Simulation summary

Crystal & Case & Functional & Remark & Result \\
\hline
thermal ALD of TiSi2 on Si-terminated C49-TiSi2(021) (axes a < c < b) from Ti(N(CH3)2)4, then Si3H8 & doses: 10 Pa for 2 s then 100 Pa for 10 s, with 5 s purges & a mean-field microkinetic model on rev-vdW-DF2 (worse than guessing on published processes) & this model missed its lab check; the model has no sink for the precursor's carbon, so any that stays limits growth; no growth of TiSi2, with solid SiC favoured; that may be false, as this functional puts deposition too far uphill & net Si atom uptake per ALD cycle at 400 °C 0.00 atoms/nm²; net Ti atom uptake per ALD cycle at 400 °C 0.00 atoms/nm² \\
thermal ALD process for WSi₂ with W(CO)₆ as the first precursor and SiH₃CH₃ as the second reactant on Si-terminated tetragonal WSi₂(112) & doses: 10 Pa for 2 s then 100 Pa for 10 s, with 5 s purges & a mean-field microkinetic model on r²SCAN+rVV10//rev-vdW-DF2 (worse than guessing on published processes) & this model missed its lab check; growth from the precursor alone may be false; the model has no sink for the precursor's carbon, so any that stays limits growth; saturation is unsure, as dense layers rebuild the surface; no growth of WSi2, with solid C favoured; that may be false, as this functional puts deposition too far uphill & net Si atom uptake per ALD cycle at 100 °C 0.00 atoms/nm²; net W atom uptake per ALD cycle at 100 °C 0.00 atoms/nm² \\
thermal ALD of TaSi2 on Si-terminated TaSi2(10-12) from Ta(N(CH3)2)5, then SiH3N(CH3)2 & doses: 10 Pa for 2 s then 100 Pa for 10 s, with 5 s purges & a mean-field microkinetic model on r²SCAN+rVV10//rev-vdW-DF2 (worse than guessing on published processes) & this model missed its lab check; the model has no sink for the precursor's carbon, so any that stays limits growth; saturation is unsure, as dense layers rebuild the surface; no growth of TaSi2, with solid Si3N4 favoured; that may be false, as this functional puts deposition too far uphill & net Si atom uptake per ALD cycle at 100 °C 0.00 atoms/nm²; net Ta atom uptake per ALD cycle at 100 °C 0.00 atoms/nm²; net Si atom uptake per ALD cycle at 200 °C 0.00 atoms/nm²; net Ta atom uptake per ALD cycle at 200 °C 0.00 atoms/nm² \\
TiSi growth by thermal ALD from sequential pulses of TiI₄ and SiH₃N(CH₃)₂ on Si-terminated TiSi(210) (indexed with b < c < a) & doses: 10 Pa for 2 s then 100 Pa for 10 s, with 5 s purges & a mean-field microkinetic model on r²SCAN+rVV10//rev-vdW-DF2 (worse than guessing on published processes) & this model missed its lab check; saturation is unsure, as dense layers rebuild the surface; no growth of TiSi; that may be false, as this functional puts deposition too far uphill & net Si atom uptake per ALD cycle at 100 °C 0.00 atoms/nm²; net Ti atom uptake per ALD cycle at 100 °C 0.00 atoms/nm²; net Si atom uptake per ALD cycle at 200 °C 0.00 atoms/nm²; net Ti atom uptake per ALD cycle at 200 °C 0.00 atoms/nm² \\